Within PBE, CaZn2Sb2 [P-3m1] (at 4 GPa) is found to have a dilatation ΔV/V of -7.437 %.
greenockite (cadmium sulphide) (+1.2% biaxial strain in the (11-20) plane) was studied in PBEsol (remark: doubtful), where its orientationally averaged electronic relative permittivity εr,∞ equals 6.304 and its long-wavelength index of refraction (isotropic average) equals 2.511. As measured, unstrained CdS (P63mc) has an electronic permittivity of 5.32. As measured, unstrained CdS (greenockite, P63mc) has a refractive index of 2.506 (at 589 nm).
Li2CeAs2 [P-3m1] was studied in r2SCAN (remark: doubtful: it includes the strain energy of another functional's geometry), where its formation energy from the elements equals -1.17 eV/atom.
La2FeAlO6 [R-3] (+3% biaxial strain in the (0001) plane) was studied in SevenNet-l3i5 (machine-learned potential), where its mean atomic volume equals 12.3 Å³/atom.
CaCdCl4 [C2/m] was studied in PBEsol+D3 (remark: doubtful), where its direction-averaged hole mass mh (harmonic mean) equals 2.019 m₀.
Within PBE, AlAs (aluminum arsenide) is found to have a me* of 0.32 m₀. As measured, it has an electron mass of 0.35 m_e (zincblende, 300 K).
TaVO5 [P2/m] (at 10 GPa) was studied in BLYP, where its direction-averaged hole mass mh (harmonic mean) equals 1.865 m₀.
KLaHf2O6 [Amm2] (on the lattice of KLaTi2O6) was studied in AM05, where its calculated Eg equals 3.56 eV.
A two-dimensional crystal of WS2 (tungsten disulfide) was studied in PBEsol, where its conduction band minimum below the vacuum level equals 3.76 eV.
Within PBE, GaAlSb2 [R3m] is found to have a calculated Eg of 0.15 eV.
Within PBE, MnSO4 [Cmcm] (+1.6% uniaxial strain along [010]) is found to have a first-shell S bond distance (max.) of 1.513 Å and a ⟨ε⊥⟩ of -0.374 %.
Ge3Si3N8 [P-6] was studied in PBE (remark: doubtful), where its direction-averaged hole mass mh (harmonic mean) equals 5.999 m₀.
Al5Co3 [Im-3m] was studied in LDA, where its magnetic moment equals 0.00 μ_B/atom.
Within PET-OMAD-S (machine-learned potential), Cd2SeTe [R3m] (+1% biaxial strain in the (0001) plane) is found to have a mean atomic volume of 31.5 Å³/atom.
In2Al3P2As3 [R3m] was studied in r2SCAN+D4, where its me* equals 0.36 m₀.
Within LDA, Ca2Br3I [P-6m2] is found to have a direction-averaged hole mass mh (harmonic mean) of 2.127 m₀.